| Compound | Symmetry | observed | Theory | Result |
|---|---|---|---|---|
| magnesium sulfide | F-43m, cubic | MgS (Fm-3m): bulk modulus = 78.9 GPa | DFT-PBEsol | bulk modulus 58 GPa |
| Ti2PtSi2 | P4/mbm, tetragonal | - | PET-MAD-S 1.6 (machine-learned potential) | formation energy -0.94 eV/atom |